Relaxed structures from a DFT study of Mn on Al's site in ScAl7N8 (Cm)

They can include metastable forms and reference structures, such as a clean host or a free molecule. Learned potentials proposed many of the starting structures, and made any amorphous part.

A periodic cell (Al27MnN32Sc4, charge +4), relaxed in r2SCAN with forces of up to 0.19 eV/Å left:
64
Lattice="-5.0116 6.3218 5.4805 5.0116 6.3218 -5.4805 -5.0257 6.3218 -5.484" pbc="T T T"
Al 0.029 10.96 -8.273
N -0.651 9.476 -7.42
Al -2.505 9.401 -7.268
Mn -2.442 12.646 -7.319
N -0.682 12.643 -7.319
N -2.833 12.644 -5.649
Al 0.01 6.323 -5.468
N 1.959 6.322 -5.482
Al -5.013 9.492 -5.465
N -3.058 9.467 -5.461
Sc 0.012 9.478 -5.485
N 2.078 9.478 -5.474
Al -5.012 15.797 -5.465
N -3.057 15.822 -5.462
Al 2.573 7.89 -4.637
N -0.571 7.811 -4.479
Al -2.469 7.869 -4.531
N -5.619 7.99 -4.51
N -5.595 10.99 -4.51
Al -2.451 10.968 -4.497
N -0.61 11.154 -4.504
N -5.594 14.3 -4.51
Al -2.452 14.32 -4.498
N -5.618 17.299 -4.51
Al -4.983 8.006 -2.792
N -3.104 4.737 -2.716
Al -0.082 4.77 -2.719
N -3.105 7.91 -2.716
Al -0.083 7.875 -2.718
N -3.089 11.049 -2.739
Al -4.999 11.071 -2.743
Al 0.025 11.088 -2.728
Al -4.998 14.219 -2.743
N -3.089 14.24 -2.739
N 2.01 4.883 -2.636
N 2.01 7.763 -2.637
N -0.657 6.322 -1.913
N -5.662 9.491 -1.941
Al -2.51 12.645 -1.862
N -0.632 12.645 -1.943
Al -2.45 3.16 -1.822
N -0.513 3.174 -1.834
Al -2.54 6.323 -1.824
Al -2.448 9.486 -1.823
N -0.512 9.473 -1.834
Al -7.515 9.566 -1.787
Al -7.453 12.644 -1.841
N -5.546 12.645 -1.827
N -3.061 6.324 0.013
Sc -0.005 6.324 -0.006
Sc -5 9.488 -0.006
N -2.934 9.49 0.006
Sc -10.005 12.645 -0.025
N -7.937 12.645 -0.011
Al -4.963 6.323 0.113
Al -2.438 11.077 0.844
Al -2.456 4.729 0.941
Al -2.455 7.918 0.941
Al -7.481 11.099 0.949
N -5.622 7.813 0.976
N -5.582 11.155 1
N -3.083 4.746 2.741
N -3.083 7.899 2.741
Al -4.987 7.881 2.752

A periodic cell (Al27MnN32Sc4, charge +2, atomic moments summing to 1.9 μB), relaxed in r2SCAN:
64
Lattice="-5.0116 6.3218 5.4805 5.0116 6.3218 -5.4805 -5.0257 6.3218 -5.484" pbc="T T T"
Al 0.017 10.993 -8.25
N -0.639 9.473 -7.421
Al -2.502 9.442 -7.288
Mn -2.451 12.645 -7.315
N -0.616 12.645 -7.314
N -2.9 12.645 -5.58
Al 0.017 6.323 -5.461
N 1.972 6.323 -5.481
Al -5.002 9.487 -5.463
N -3.047 9.474 -5.464
Sc 0.002 9.474 -5.483
N 2.07 9.475 -5.475
Al -5.001 15.803 -5.463
N -3.047 15.815 -5.464
Al 2.566 7.896 -4.591
N -0.581 7.809 -4.482
Al -2.473 7.878 -4.534
N -5.612 7.993 -4.508
N -5.604 10.981 -4.505
Al -2.451 11.015 -4.528
N -0.595 11.149 -4.497
N -5.604 14.309 -4.505
Al -2.452 14.274 -4.528
N -5.612 17.296 -4.508
Al -4.995 7.974 -2.769
N -3.102 4.735 -2.718
Al -0.029 4.77 -2.723
N 1.959 4.819 -2.683
N 1.959 7.826 -2.683
N -3.102 7.911 -2.718
Al -0.029 7.875 -2.723
Al -4.994 11.06 -2.741
N -3.083 11.054 -2.745
Al 0.028 11.081 -2.733
Al -4.994 14.23 -2.741
N -3.083 14.236 -2.745
N -0.652 6.323 -1.922
N -5.651 9.495 -1.94
Al -2.507 12.645 -1.86
N -0.626 12.645 -1.945
Al -2.445 3.16 -1.826
N -0.519 3.17 -1.831
Al -2.531 6.322 -1.832
Al -7.513 9.526 -1.807
Al -2.445 9.486 -1.827
N -0.518 9.475 -1.831
Al -7.452 12.644 -1.832
N -5.541 12.645 -1.827
N -3.06 6.323 0.011
Sc -0.021 6.323 -0.005
Sc -5.009 9.493 -0.003
N -2.941 9.492 0.005
Sc -10.019 12.645 -0.019
N -7.952 12.645 -0.007
Al -4.989 6.323 0.078
Al -2.464 4.727 0.94
Al -2.464 7.919 0.94
Al -7.485 11.09 0.946
Al -2.445 11.071 0.89
N -5.607 7.819 0.983
N -5.593 11.158 0.998
N -3.076 4.746 2.749
Al -4.984 7.886 2.748
N -3.076 7.899 2.749

A periodic cell (Al27MnN32Sc4, atomic moments summing to 3.7 μB), relaxed in r2SCAN with forces of up to 0.11 eV/Å left:
64
Lattice="-5.0116 6.3218 5.4805 5.0116 6.3218 -5.4805 -5.0257 6.3218 -5.484" pbc="T T T"
Al 0.016 11.022 -8.227
N -0.639 9.476 -7.419
Al -2.523 9.465 -7.331
Mn -2.436 12.643 -7.296
N -0.501 12.641 -7.29
Al 0.023 6.323 -5.456
N 1.977 6.323 -5.471
Al -4.997 9.489 -5.463
N -3.044 9.482 -5.469
Sc -0.009 9.48 -5.484
N 2.061 9.498 -5.499
Sc -5.021 12.645 -5.477
Al -4.996 15.8 -5.463
N -3.043 15.808 -5.469
N -2.944 12.646 -5.402
Al 2.542 7.93 -4.557
N -0.604 7.808 -4.501
Al -2.483 7.884 -4.547
N -5.611 8.001 -4.502
N -5.609 10.974 -4.495
Al -2.466 11.057 -4.518
N -0.587 11.149 -4.487
Al -2.465 14.234 -4.519
N -5.609 14.315 -4.495
N -5.609 17.288 -4.503
N 1.92 4.665 -2.787
N 1.916 7.983 -2.786
N -3.086 4.737 -2.731
Al 0.029 4.749 -2.749
Al -4.997 7.943 -2.747
N -3.088 7.909 -2.731
Al 0.028 7.898 -2.749
Al -4.993 11.049 -2.735
N -3.086 11.042 -2.716
Al 0.03 11.083 -2.729
Al -4.992 14.24 -2.734
N -3.086 14.248 -2.717
N -0.603 6.323 -1.941
Al -7.535 9.503 -1.851
N -5.651 9.49 -1.94
N -0.636 12.645 -1.941
Al -2.444 3.169 -1.83
N -0.529 3.163 -1.828
Al -2.497 6.323 -1.845
Al -2.445 9.476 -1.83
N -0.53 9.484 -1.827
Al -7.458 12.644 -1.829
N -5.541 12.644 -1.825
Al -2.518 12.645 -1.846
N -3.033 6.323 0.007
Sc -5.02 9.487 -0.004
N -2.95 9.469 -0.018
N -7.979 12.645 -0.01
Sc -0.012 12.645 -0.004
Al -4.982 6.322 0.059
Al -2.467 4.729 0.942
Al -2.466 7.916 0.942
Al -2.467 11.037 0.922
Al -7.493 11.084 0.933
N -5.597 7.818 0.993
N -5.614 11.159 0.98
N -3.076 4.774 2.753
Al -4.981 7.885 2.751
N -3.075 7.872 2.753

A periodic cell (Al27MnN32Sc4, charge -2, atomic moments summing to 3.8 μB), relaxed in r2SCAN with forces of up to 0.16 eV/Å left:
64
Lattice="-5.0116 6.3218 5.4805 5.0116 6.3218 -5.4805 -5.0257 6.3218 -5.484" pbc="T T T"
Al 0.002 11.054 -8.211
N -0.64 9.475 -7.427
Al -2.525 9.481 -7.34
Mn -2.627 12.646 -7.26
N -0.359 12.645 -7.288
Al -2.525 15.808 -7.34
Al 0.031 6.323 -5.461
N 1.985 6.323 -5.47
Sc 4.998 6.323 -5.475
Al -4.986 9.498 -5.46
N -3.034 9.487 -5.469
Sc 0.002 9.485 -5.491
N 2.07 9.517 -5.503
Al -4.986 15.791 -5.46
N -3.034 15.802 -5.469
N -2.914 12.644 -5.207
Al 2.543 7.944 -4.553
N -0.602 7.811 -4.524
Al -2.474 7.892 -4.547
N -5.608 8.003 -4.507
N -5.588 10.982 -4.511
Al -2.452 11.066 -4.481
N -0.562 11.134 -4.469
Al -2.452 14.222 -4.482
N -5.589 14.307 -4.511
N -5.608 17.286 -4.507
N 1.871 4.596 -2.839
N -3.099 4.698 -2.759
N -3.099 7.948 -2.759
N 1.872 8.052 -2.84
Al -4.98 11.048 -2.757
Al -4.98 14.242 -2.757
Al 0.016 4.784 -2.738
Al -5.009 7.913 -2.73
Al 0.017 7.86 -2.738
N -3.077 11.027 -2.674
Al 0.049 11.074 -2.723
N -3.078 14.262 -2.674
N -0.783 6.322 -2.028
Al -2.627 6.323 -1.851
N -5.651 9.493 -1.947
N -0.622 12.645 -1.937
Al -2.435 3.183 -1.826
N -0.529 3.158 -1.819
Al -2.434 9.462 -1.825
N -0.528 9.487 -1.819
Al -7.445 12.645 -1.825
N -5.531 12.645 -1.832
Al -2.509 12.645 -1.846
Sc 0.086 6.323 -0.126
Al -5.013 6.323 0.033
N -3.045 6.323 0.04
Sc -5.009 9.482 -0.009
N -2.941 9.45 -0.022
N -7.979 12.645 -0.008
Al -2.44 4.75 0.939
Al -2.441 7.895 0.939
Al -2.469 11.023 0.928
Al -7.486 11.075 0.933
N -5.574 7.833 1.011
N -5.614 11.156 0.956
N -3.059 4.782 2.762
Al -4.963 7.893 2.758
N -3.059 7.864 2.763

A periodic cell (Al27MnN32Sc4, charge -4, atomic moments summing to 2.6 μB), relaxed in r2SCAN with forces of up to 0.17 eV/Å left:
64
Lattice="-5.0116 6.3218 5.4805 5.0116 6.3218 -5.4805 -5.0257 6.3218 -5.484" pbc="T T T"
Al -0.023 11.014 -8.233
N -0.621 9.451 -7.392
Mn -2.959 12.645 -7.366
Al -2.504 9.457 -7.328
N -0.155 12.644 -7.308
Sc -5.022 6.323 -5.482
N -2.951 6.323 -5.473
N -3.012 9.475 -5.469
Sc 0.01 9.47 -5.452
N 2.079 9.535 -5.528
Al -4.962 9.555 -5.498
Al -4.961 15.734 -5.498
N -3.011 15.815 -5.469
Al 0.071 6.323 -5.383
Al -0.023 12.645 -5.435
N -2.911 12.645 -5.277
Al 2.577 7.966 -4.586
N -0.582 7.811 -4.485
Al -2.448 7.892 -4.521
N -5.579 8.027 -4.548
N -5.603 10.973 -4.467
Al -2.472 11.076 -4.52
N -0.579 11.137 -4.468
Al -2.472 14.213 -4.52
N -5.603 14.316 -4.467
N -5.58 17.262 -4.548
N 1.973 4.509 -2.891
N 1.974 8.137 -2.891
N -3.148 4.64 -2.793
Al -5.034 7.953 -2.752
N -3.147 8.006 -2.793
Al 0.092 4.934 -2.656
Al 0.092 7.711 -2.656
N -3.066 11.042 -2.691
Al -4.967 11.058 -2.736
Al 0.05 11.062 -2.725
Al -4.967 14.231 -2.736
N -3.066 14.247 -2.691
N -1.05 6.323 -1.968
Al -2.417 3.196 -1.852
N -5.632 9.516 -1.912
Al -2.417 9.45 -1.852
Al -2.492 12.645 -1.859
N -0.609 12.645 -1.942
N -0.524 3.151 -1.837
Al -2.867 6.323 -1.841
Al -7.515 9.511 -1.847
N -0.523 9.494 -1.837
Al -7.429 12.644 -1.803
N -5.513 12.645 -1.788
Sc -0.009 6.323 -0.176
N -2.932 9.433 -0.048
Sc -5.002 9.497 0.029
N -2.987 12.645 -0.007
N -3.096 6.323 0.116
Al -2.435 11.001 0.895
Al -2.445 4.751 0.953
N -5.59 7.83 1.012
Al -2.445 7.894 0.953
Al -7.46 11.076 0.959
N -5.594 11.156 0.996
N -3.057 4.797 2.781
N -3.057 7.848 2.781
Al -4.962 7.905 2.756

A periodic cell (Al27MnN32Sc4, charge -3, atomic moments summing to 3.3 μB), relaxed in r2SCAN with forces of up to 0.20 eV/Å left:
64
Lattice="-5.0116 6.3218 5.4805 5.0116 6.3218 -5.4805 -5.0257 6.3218 -5.484" pbc="T T T"
Al -0.016 11.044 -8.224
N -0.632 9.469 -7.417
Al -2.512 9.491 -7.347
N -0.35 12.642 -7.295
Al -2.516 15.798 -7.345
Mn -2.768 12.657 -7.212
N -2.955 6.322 -5.481
N -2.998 9.472 -5.467
Sc -0.007 9.469 -5.474
N 2.064 9.521 -5.523
Al -4.955 9.552 -5.489
Al -4.963 15.748 -5.481
N -3.009 15.815 -5.466
Al 0.041 6.321 -5.438
N -2.917 12.642 -5.179
Al 2.57 7.956 -4.582
N -0.579 7.8 -4.488
Al -2.452 7.884 -4.529
N -5.585 8.017 -4.534
N -5.615 10.975 -4.484
Al -2.451 11.063 -4.493
N -0.554 11.132 -4.47
Al -2.454 14.226 -4.496
N -5.609 14.311 -4.49
N -5.584 17.276 -4.535
N 1.911 4.582 -2.884
N 1.913 8.072 -2.89
N -3.128 4.684 -2.77
N -3.128 7.962 -2.767
Al -4.984 11.046 -2.754
Al -4.98 14.239 -2.756
Al 0.054 4.799 -2.653
Al 0.061 7.841 -2.655
Al -5.031 7.923 -2.741
N -3.08 11.026 -2.686
Al 0.05 11.072 -2.722
N -3.079 14.262 -2.685
N -0.871 6.322 -2.048
Al -2.692 6.323 -1.859
N -5.646 9.496 -1.93
Al -2.51 12.643 -1.862
N -0.623 12.644 -1.946
N -0.546 3.137 -1.832
Al -2.443 3.185 -1.84
Al -2.439 9.459 -1.838
N -0.54 9.506 -1.827
Al -7.439 12.645 -1.816
N -5.526 12.644 -1.82
Sc 0.044 6.319 -0.159
Sc -0.004 0.004 -0.003
Al -5.016 6.322 0.032
N -2.941 9.448 -0.039
Sc -5.01 9.496 0.008
N -3.012 12.645 -0.009
N -3.052 6.325 0.055
Al -2.452 4.74 0.947
Al -2.447 7.905 0.947
Al -2.441 11.018 0.901
Al -7.464 11.08 0.948
N -5.567 7.834 1.009
N -5.593 11.162 0.988
N -3.06 4.784 2.777
Al -4.967 7.893 2.756
N -3.061 7.865 2.777

A periodic cell (Al27MnN32Sc4, charge -3, atomic moments summing to 4.3 μB), relaxed in r2SCAN with forces of up to 0.31 eV/Å left:
64
Lattice="-5.0116 6.3218 5.4805 5.0116 6.3218 -5.4805 -5.0257 6.3218 -5.484" pbc="T T T"
Al -0.005 11.027 -8.232
N -0.636 9.474 -7.386
Al -2.52 9.47 -7.329
Mn -2.613 12.611 -7.318
N -0.354 12.635 -7.317
N -2.961 6.33 -5.471
N 2.001 6.315 -5.472
Al -4.987 9.518 -5.459
N -3.03 9.485 -5.46
Sc 0.012 9.476 -5.45
N 2.08 9.521 -5.509
Al -0.035 12.649 -5.463
Al -4.954 15.646 -5.53
N -2.976 15.832 -5.464
Al 0.043 6.332 -5.423
N -2.86 12.648 -5.248
Al 2.56 7.947 -4.566
N -0.581 7.81 -4.462
Al -2.456 7.894 -4.526
N -5.593 7.997 -4.529
N -5.594 11.006 -4.515
Al -2.456 11.073 -4.492
N -0.566 11.143 -4.477
Al -2.455 14.232 -4.503
N -5.581 17.221 -4.541
N -5.651 14.292 -4.425
N 1.894 4.557 -2.869
N 1.908 8.056 -2.861
N -3.114 4.689 -2.76
N -3.115 7.955 -2.757
Al -4.997 11.066 -2.767
Al 0.038 4.795 -2.714
Al -5.018 7.916 -2.745
N -3.101 11.051 -2.691
Al 0.04 11.102 -2.735
Al -4.996 14.237 -2.725
N -3.085 14.262 -2.683
Al 0.047 7.868 -2.604
N -0.84 6.285 -2.036
N -5.646 9.499 -1.96
Al -7.533 9.485 -1.861
N -0.58 9.566 -1.86
Al -2.513 12.649 -1.851
N -0.63 12.663 -1.936
Al -2.436 3.187 -1.833
N -0.531 3.161 -1.82
Al -2.662 6.32 -1.845
Al -2.457 9.483 -1.842
Al -7.446 12.645 -1.807
N -5.534 12.642 -1.791
Sc 0.126 6.408 -0.192
N -3.085 6.323 0.043
N -2.966 9.436 -0.039
Sc -5.033 9.492 -0.012
Sc -0.011 12.611 0.007
Al -2.434 4.766 0.933
Al -2.44 10.988 0.904
Al -7.469 11.087 0.95
N -5.572 7.839 1.013
Al -2.469 7.887 0.953
N -5.594 11.165 0.978
N -3.061 4.791 2.765
Al -4.97 7.903 2.763
N -3.077 7.857 2.786

A periodic cell (Al27MnN32Sc4, charge -1, atomic moments summing to 4.5 μB), relaxed in r2SCAN:
64
Lattice="-5.0116 6.3218 5.4805 5.0116 6.3218 -5.4805 -5.0257 6.3218 -5.484" pbc="T T T"
Al 0.036 11.048 -8.213
N -0.639 9.485 -7.424
Al -2.529 9.475 -7.339
Mn -2.456 12.644 -7.309
N -0.356 12.645 -7.294
Al -2.528 15.815 -7.339
Al 0.029 6.323 -5.463
N 1.982 6.323 -5.465
Sc 4.99 6.323 -5.473
Al -4.994 9.489 -5.459
N -3.043 9.488 -5.471
Sc -0.009 9.491 -5.488
N 2.062 9.506 -5.501
Al -4.993 15.8 -5.459
N -3.042 15.801 -5.471
N -3.005 12.645 -5.319
Al -2.478 7.892 -4.554
N -0.606 7.81 -4.523
Al 2.54 7.94 -4.544
N -5.608 8.003 -4.495
N -5.607 10.97 -4.493
Al -2.475 11.076 -4.513
N -0.585 11.155 -4.484
Al -2.475 14.213 -4.513
N -5.607 14.319 -4.493
N -5.608 17.286 -4.495
N 1.87 4.617 -2.813
Al 0.013 4.747 -2.757
Al 0.013 7.898 -2.757
N 1.87 8.029 -2.813
N -3.064 4.715 -2.747
Al -4.976 7.92 -2.733
N -3.064 7.931 -2.747
Al -4.988 11.043 -2.737
N -3.084 11.04 -2.7
Al 0.032 11.083 -2.729
Al -4.989 14.246 -2.736
N -3.084 14.249 -2.7
N -0.643 6.323 -1.968
Al -2.534 6.323 -1.852
N -5.65 9.483 -1.943
N -0.634 12.645 -1.934
Al -2.44 3.168 -1.829
N -0.535 3.152 -1.819
Al -2.439 9.478 -1.828
N -0.534 9.494 -1.819
Al -7.458 12.645 -1.825
N -5.541 12.645 -1.83
Al -2.518 12.645 -1.841
Al -4.968 6.323 0.032
N -3.01 6.323 0.026
Sc 0.002 6.323 -0.016
Sc -5.02 9.476 -0.007
N -2.949 9.461 -0.021
N -7.986 12.645 -0.008
Al -2.46 4.733 0.947
Al -2.459 7.913 0.947
Al -2.471 11.028 0.936
Al -7.489 11.075 0.927
N -5.596 7.812 0.996
N -5.618 11.157 0.957
N -3.073 4.779 2.759
Al -4.98 7.884 2.752
N -3.073 7.867 2.759

A periodic cell (Al27MnN32Sc4, charge +1, atomic moments summing to 2.8 μB), relaxed in r2SCAN with forces of up to 0.13 eV/Å left:
64
Lattice="-5.0116 6.3218 5.4805 5.0116 6.3218 -5.4805 -5.0257 6.3218 -5.484" pbc="T T T"
Al 0.014 11.017 -8.238
N -0.643 9.483 -7.423
Al -2.513 9.47 -7.31
Mn -2.471 12.645 -7.292
N -0.574 12.645 -7.292
Al 0.019 6.323 -5.464
Al -4.996 9.492 -5.462
N -3.044 9.486 -5.467
Sc -0.004 9.479 -5.486
N 2.066 9.487 -5.487
Sc -5.023 12.644 -5.474
N -2.91 12.644 -5.451
Al -4.996 15.797 -5.462
N -3.043 15.803 -5.468
Al 2.557 7.909 -4.585
N -0.594 7.808 -4.496
Al -2.478 7.883 -4.545
N -5.608 7.996 -4.509
N -5.608 10.978 -4.498
Al -2.456 11.042 -4.51
N -0.587 11.146 -4.488
Al -2.456 14.247 -4.51
N -5.607 14.311 -4.497
N -5.608 17.293 -4.508
N 1.941 4.778 -2.761
N 1.94 7.869 -2.762
Al -4.997 7.95 -2.758
N -3.095 4.74 -2.727
Al -0.001 4.77 -2.741
N -3.095 7.906 -2.727
Al -0.001 7.876 -2.741
Al -4.994 11.049 -2.736
N -3.084 11.042 -2.72
Al 0.03 11.078 -2.73
Al -4.994 14.24 -2.736
N -3.084 14.247 -2.72
N -0.628 6.323 -1.923
N -5.654 9.484 -1.942
Al -2.512 12.644 -1.854
N -0.628 12.645 -1.947
Al -2.443 3.171 -1.828
N -0.518 3.174 -1.831
Al -2.515 6.323 -1.833
Al -7.525 9.498 -1.83
Al -2.442 9.475 -1.828
N -0.517 9.472 -1.831
Al -7.454 12.645 -1.832
N -5.542 12.644 -1.83
N -3.053 6.323 0.013
Sc -5.016 9.488 -0.006
N -2.945 9.481 -0.006
N -7.966 12.645 -0.012
N -3.038 12.645 -0.003
Al -4.995 6.323 0.065
Al -2.466 4.729 0.941
Al -2.466 7.917 0.941
Al -7.489 11.085 0.936
Al -2.455 11.059 0.895
N -5.598 7.821 0.993
N -5.605 11.159 0.985
N -3.075 4.75 2.753
Al -4.981 7.89 2.75
N -3.075 7.896 2.753
Sc -5.007 6.323 5.465

A periodic cell (Al27MnN32Sc4, charge +3, atomic moments summing to 1.1 μB), relaxed in r2SCAN with forces of up to 0.11 eV/Å left:
64
Lattice="-5.0116 6.3218 5.4805 5.0116 6.3218 -5.4805 -5.0257 6.3218 -5.484" pbc="T T T"
Al 0.015 10.983 -8.255
N -0.651 9.471 -7.425
Al -2.51 9.424 -7.274
Mn -2.444 12.644 -7.311
N -0.64 12.645 -7.32
N -2.852 12.645 -5.602
N -2.929 6.323 -5.485
Al 0.015 6.323 -5.455
N 1.968 6.323 -5.477
Al -5.009 9.488 -5.463
N -3.055 9.468 -5.46
Sc 0.004 9.474 -5.487
N 2.071 9.474 -5.468
Al -5.008 15.802 -5.462
N -3.054 15.821 -5.461
Al 2.57 7.893 -4.598
N -0.579 7.812 -4.474
Al -2.477 7.876 -4.526
N -5.613 7.991 -4.508
N -5.599 10.989 -4.509
Al -2.456 10.987 -4.512
N -0.606 11.15 -4.502
N -5.599 14.301 -4.509
Al -2.456 14.303 -4.512
N -5.612 17.299 -4.508
Al -4.996 7.985 -2.775
N -3.107 4.736 -2.71
Al -0.052 4.769 -2.712
N 1.971 4.856 -2.664
N 1.971 7.79 -2.664
N -3.106 7.911 -2.709
Al -0.052 7.877 -2.712
Al -4.998 11.067 -2.742
N -3.087 11.052 -2.739
Al 0.022 11.083 -2.729
Al -4.998 14.223 -2.742
N -3.087 14.238 -2.739
N -0.659 6.323 -1.912
N -5.662 9.497 -1.945
Al -2.511 12.645 -1.857
N -0.63 12.645 -1.944
Al -2.448 3.16 -1.818
N -0.521 3.169 -1.831
Al -2.539 6.323 -1.822
Al -7.521 9.544 -1.795
Al -2.448 9.486 -1.818
N -0.521 9.477 -1.83
Al -7.454 12.645 -1.835
N -5.543 12.645 -1.82
N -3.067 6.323 0.017
Sc -0.004 6.323 -0.009
Sc -5.008 9.494 -0.007
N -2.941 9.494 0.013
Sc -10.013 12.645 -0.021
Al -4.979 6.323 0.093
Al -2.461 4.728 0.941
Al -2.461 7.918 0.942
Al -2.441 11.075 0.882
N -5.617 7.819 0.979
Al -7.489 11.092 0.955
N -5.59 11.156 1.007
N -3.082 4.746 2.748
N -3.082 7.9 2.748
Al -4.989 7.885 2.752

A periodic cell (Al27MnN32Sc4, charge +4), relaxed in r2SCAN with forces of up to 0.12 eV/Å left:
64
Lattice="-5.0116 6.3218 5.4805 5.0116 6.3218 -5.4805 -5.0257 6.3218 -5.484" pbc="T T T"
Al 0.024 11.06 -8.214
N -0.632 9.502 -7.404
Al -2.517 9.468 -7.32
Al -2.424 12.642 -7.303
N -0.516 12.642 -7.307
N -2.974 6.32 -5.476
Mn 0.059 6.319 -5.468
N 1.801 6.32 -5.454
Al -4.987 9.489 -5.466
N -3.004 9.47 -5.462
Sc -0.038 9.483 -5.48
N 2.031 9.49 -5.49
N -2.975 12.642 -5.498
Al -4.987 15.795 -5.467
N -3.004 15.815 -5.462
Al -2.466 11.089 -4.556
Al -2.466 14.196 -4.556
N -0.527 7.63 -4.544
Al -2.579 7.875 -4.539
N -5.612 7.995 -4.506
Al 2.573 8.019 -4.488
N -5.61 10.972 -4.487
N -0.578 11.148 -4.497
N -5.61 14.312 -4.487
N -5.611 17.289 -4.506
Al -4.958 10.96 -2.763
Al -4.958 14.324 -2.763
N -3.069 4.721 -2.738
Al 0.068 4.759 -2.659
N 1.94 4.751 -2.725
Al -4.987 7.902 -2.733
N -3.069 7.919 -2.738
Al 0.068 7.881 -2.658
N 1.94 7.889 -2.725
N -3.083 11.043 -2.733
Al 0.03 11.082 -2.737
N -3.083 14.241 -2.733
N -0.648 6.32 -1.989
Al -2.505 12.642 -1.952
N -5.644 9.46 -1.924
N -0.65 12.642 -1.929
Al -2.439 3.163 -1.829
N -0.518 3.166 -1.841
Al -2.538 6.32 -1.849
Al -7.529 9.495 -1.84
Al -2.439 9.477 -1.829
N -0.518 9.474 -1.841
Al -7.534 12.642 -1.813
N -5.499 12.642 -1.67
Al -4.972 6.32 0.022
N -3.019 6.32 0.004
Sc -0.024 6.32 -0.01
Sc -5.049 9.479 0
N -2.98 9.473 -0.01
Sc -0.017 12.642 -0.009
Al -2.475 4.742 0.944
Al -2.475 7.898 0.944
Al -7.592 11.087 0.941
N -5.537 11.331 0.937
N -5.59 7.814 0.983
Al -2.439 10.943 0.992
Al -4.982 7.88 2.744
N -3.058 4.764 2.766
N -3.058 7.877 2.766

A periodic cell (Al27MnN32Sc4, charge +4, atomic moments summing to 1.8 μB), relaxed in r2SCAN with forces of up to 0.12 eV/Å left:
64
Lattice="-5.0116 6.3218 5.4805 5.0116 6.3218 -5.4805 -5.0257 6.3218 -5.484" pbc="T T T"
Al 0.017 11.05 -8.22
N -0.628 9.494 -7.411
Al -2.516 9.472 -7.32
Al -2.43 12.642 -7.319
N -0.506 12.642 -7.3
Mn 0.045 6.32 -5.459
Al -4.995 9.483 -5.465
N -3.013 9.471 -5.463
Sc -0.033 9.482 -5.492
N 2.038 9.493 -5.484
N -2.933 12.642 -5.486
Al -4.995 15.801 -5.464
N -3.013 15.814 -5.463
N 1.841 6.32 -5.446
N -0.558 7.665 -4.522
Al -2.561 7.873 -4.547
N -5.624 7.992 -4.506
Al 2.548 7.985 -4.509
N -5.599 10.979 -4.487
Al -2.474 11.066 -4.539
N -0.574 11.154 -4.497
Al -2.474 14.218 -4.539
N -5.599 14.305 -4.487
N -5.624 17.292 -4.506
N -3.073 4.726 -2.741
N 1.949 4.75 -2.72
Al 0.071 4.757 -2.681
Al -4.995 7.912 -2.74
N -3.073 7.914 -2.741
Al 0.071 7.884 -2.681
N 1.949 7.891 -2.72
Al -4.965 10.984 -2.747
N -3.078 11.041 -2.726
Al 0.027 11.079 -2.727
N -3.078 14.242 -2.726
Al -4.965 14.3 -2.747
N -0.637 6.32 -1.989
Al -2.537 6.32 -1.86
N -5.639 9.468 -1.931
Al -2.519 12.642 -1.919
N -0.655 12.642 -1.932
Al -2.446 3.169 -1.825
N -0.519 3.173 -1.841
Al -7.526 9.491 -1.84
Al -2.445 9.471 -1.826
N -0.519 9.468 -1.84
Al -7.521 12.642 -1.818
N -5.497 12.642 -1.717
Al -4.976 6.32 0.023
N -2.996 6.32 0.005
Sc -0.021 6.32 -0.015
Sc -5.044 9.48 -0.011
N -2.974 9.469 -0.003
N -7.983 12.642 -0.003
Sc -0.01 12.642 -0.008
Al -2.472 4.73 0.949
Al -2.472 7.911 0.948
Al -7.573 11.09 0.934
N -5.586 7.808 0.983
Al -2.464 10.978 0.972
N -5.569 11.297 0.958
N -3.061 4.761 2.764
Al -4.985 7.883 2.753
N -3.061 7.88 2.764

A periodic cell (Al27MnN32Sc4, charge +2, atomic moments summing to 1.9 μB), relaxed in r2SCAN with forces of up to 0.12 eV/Å left:
64
Lattice="-5.0116 6.3218 5.4805 5.0116 6.3218 -5.4805 -5.0257 6.3218 -5.484" pbc="T T T"
Al 0.018 11.058 -8.219
N -0.629 9.496 -7.414
Al -2.516 9.476 -7.322
Al -2.433 12.642 -7.302
N -0.523 12.642 -7.309
Mn 0.011 6.32 -5.459
N 1.871 6.32 -5.463
Al -4.995 9.483 -5.461
N -3.024 9.471 -5.462
Sc -0.013 9.498 -5.492
N 2.05 9.489 -5.486
N -2.961 12.642 -5.486
Al -4.995 15.801 -5.46
N -3.023 15.814 -5.462
N -0.562 7.719 -4.519
Al -2.528 7.877 -4.544
N -5.623 7.985 -4.508
Al 2.542 7.96 -4.515
N -5.609 10.968 -4.482
Al -2.468 11.08 -4.546
N -0.583 11.151 -4.495
Al -2.468 14.203 -4.546
N -5.61 14.316 -4.482
N -5.623 17.299 -4.508
N -3.074 4.729 -2.741
Al 0.059 4.772 -2.684
N 1.942 4.75 -2.721
Al -4.993 7.905 -2.739
N -3.074 7.912 -2.741
Al 0.06 7.868 -2.683
N 1.943 7.89 -2.721
Al -4.965 10.992 -2.746
N -3.079 11.041 -2.729
Al 0.026 11.082 -2.733
N -3.079 14.243 -2.73
Al -4.966 14.292 -2.746
N -0.632 6.32 -1.943
N -5.64 9.466 -1.933
Al -2.528 12.642 -1.894
N -0.654 12.642 -1.926
Al -2.441 3.167 -1.831
N -0.522 3.17 -1.839
Al -2.519 6.32 -1.841
Al -7.526 9.486 -1.841
Al -2.439 9.473 -1.831
N -0.52 9.47 -1.839
Al -7.502 12.642 -1.828
N -5.522 12.642 -1.763
Al -4.976 6.32 0.021
N -3.027 6.32 0.011
Sc -0.01 6.32 0.007
Sc -5.024 9.464 -0.01
N -2.961 9.473 -0.006
Sc -10.028 12.642 -0.013
N -7.964 12.642 -0.008
Al -2.471 4.736 0.943
Al -2.471 7.904 0.943
Al -7.54 11.086 0.937
N -5.595 7.81 0.986
Al -2.469 11.002 0.965
N -5.573 11.244 0.961
Al -4.986 7.881 2.747
N -3.068 4.758 2.762
N -3.068 7.882 2.762
